formula, space group, case, functional, remark, result
a-Ga₂O₃, -, "O atom (bonded to 3 Ga; 2.76 Å from the defect) at an O vacancy (charge +2; the missing O was bonded to 3 Ga; nearest metals Ga at 1.7 Å, Ga at 2.0 Å, Ga at 2.8 Å, Ga at 3.3 Å and Ga at 3.3 Å)", r²SCAN, "not checked against measurements; a learned potential made the glass; includes a lasting rearrangement of the glass; without the cell's charged background, about 0.2 eV higher per unit of positive charge; with the core hole its sign may differ", initial-state O 1s binding-energy shift (relative to its element's mean in the defect-free film) -0.52 eV; initial-state O 1s binding-energy shift (relative to the same atom without the defect) 0.23 eV
4H-silicon carbide, #186, "B substituting for Si neighboring Sc substituting for Si, 4H polytype, charge -1, spin 1/2, on the hexagonal site of Si and the quasi-cubic site of Si, about Cs symmetry, nucleus: Si with 4 C at 1.87 to 1.90 Å, 1.88 Å from the atom with the most spin, mean of 2 alike", DD-PBE0 on HSE06 geometries, -, net spin on the atom (in its Voronoi cell) 0.004 electrons
interstitial O near the interface of amorphous Al2O3 on amorphous InGa3Zn2O8, -, "5.4 Å into the amorphous Al2O3 from interface 1, bonded to 1 Al + 1 O at charge 0, bonded to 3 Al at charge -2", HISS, one site in one model; the same calculation in HSE06 missed its lab check, transition level above valence band of amorphous InGa3Zn2O8 (0/-2) 2.49 eV
gaseous Si(nPr)Cl2, -, name: dichloro(propyl)silicon, G0W0@ωB97X-D3(BJ)//ωB97X-D3(BJ), not checked against measurements, "binding energy of occupied level 1 (counted from the highest, with levels of like energy grouped) 8.6 eV; binding energy of occupied level 2 (counted from the highest, with levels of like energy grouped) 11.3 eV; binding energy of occupied level 3 (counted from the highest, with levels of like energy grouped) 11.6 eV; binding energy of occupied level 4 (counted from the highest, with levels of like energy grouped) 11.8 eV; binding energy of occupied level 5 (counted from the highest, with levels of like energy grouped) 12.1 eV; binding energy of occupied level 6 (counted from the highest, with levels of like energy grouped) 12.6 eV"
reaction Pt(CH3)3(Cp)* → Pt(CH2)(CH3)2(Cp)* + H* on Si-terminated PtSi(011) (axes b < a < c) precovered with 17.7 Pt per nm², -, 1.58 nm² cell, harmonic transition-state theory on rev-vdW-DF2, "this method missed its lab check on clean surfaces' barriers; an adsorbed state may be short-lived; the barrier may be far too high, as the path may not begin at the reactant's lowest pose; may be too fast, as any rise to the separated fragments isn't counted", log10 of the forward rate constant in s⁻¹ (200 °C) 7.9; log10 of the forward rate constant in s⁻¹ (300 °C) 8.9; log10 of the forward rate constant in s⁻¹ (400 °C) 9.6
amorphous ternary oxide containing indium and gallium in a mole ratio of 1 to 2, -, "In atom (bonded to 5 O and 1 H; to 5 O without the defect; 1.95 Å from the defect) at interstitial H (charge -1; as H on metal; nearest metals Ga at 1.7 Å, In at 1.9 Å, In at 2.4 Å, Ga at 2.9 Å and Ga at 3.4 Å)", r²SCAN, "such values missed their lab check, which had only other elements; a learned potential made the glass; usually not the lowest form at this charge", quadrupole coupling C_Q of ¹¹⁵In -148 MHz; field-gradient asymmetry η 0.78
polar o-phase (Pca21) ZrO₂ (001) film with 12 layers of metal ions and vacuum on both sides, -, "polar axis c, with 1 × (F⁻ added on the positive face and O replaced by F on the negative face) per 27 Å² cell", one-shot HSE06 on r2SCAN+rVV10 orbitals and geometries, "not checked against measurements; rough, as the bare film leaves this phase", "energy change from the bare film (per pair of charges put on the faces, taking up HF and giving off H2O, negative if favorable) -1.316 eV"
HfAl₂O₅ (amorphous), -, "reaction Hf-O + H2 → Hf-H + H-O of one molecule with one Hf-O bond, at one 1.93 Å bond picked for a low transition state, with the attacked Hf bonded to 7 O, and the leaving O to 2 Hf at an angle of 150° to the bond", r2SCAN+rVV10, "barely checked against measurements; a learned potential made the glass; probably about 0.2 eV too low, to judge by coupled cluster on molecules; the search is unsure in glasses with a metal; the attacked bond doesn't fully break", transition-state energy (relative to the free gas and the empty glass) 1.39 eV; activation barrier (from the molecule's lowest state beside the bond) 0.85 eV
H diffusion along the coincidence interface of Ir(111) with β-Si3N4(0001), -, "matched at 25:3 surface cells, rotated by 30°, Si3N4 strained by 3.2% and 3.2%", r²SCAN, this method missed its lab check; an idealized interface; some host atoms leave their sites in the lowest form, "activation energy including any defect formation (along [-101]) 1.32 eV; activation energy including any defect formation (along [1-21]) 1.32 eV; activation energy in the easiest direction minus the bulk's 1.02 eV; activation energy in the easiest direction minus the bulk's, plus the segregation energy -1.01 eV"
amorphous ternary oxide containing gallium and zinc in a mole ratio of 1 to 1, -, "Zn atom (bonded to 4 O; 2.92 Å from the defect) at an O vacancy holding one H (charge +1; as H on metal; the missing O was bonded to 2 Ga and 1 Zn; nearest metals Ga at 1.8 Å, Zn at 2.1 Å, Ga at 2.8 Å, Zn at 2.9 Å and Ga at 3.2 Å)", r²SCAN, such values missed their lab check; a learned potential made the glass, quadrupole coupling C_Q of ⁶⁷Zn -14.9 MHz; field-gradient asymmetry η 0.71
2H-molybdenum diselenide, -, K substituting for Mo, DD-RSH-CAM, this charge state isn't settled, "distance from the K atom to its nearest neighbour, Se (charge -3) 2.79 Å; displacement of the K atom from the lattice site (charge -3) 0.05 Å"
P21/c HfO₂ with 6.25% of the cations replaced by Y and 3.12% by W, -, "stress-free, one quasi-random Hf29Y2WO64 cell", r²SCAN, not checked against measurements, mean optical permittivity 4.59